Calculated properties

Crystal, Space group, Functional, ΔHf [eV/atom]
ScAg2Sn, P3m1, DFT (r2SCAN), -0.35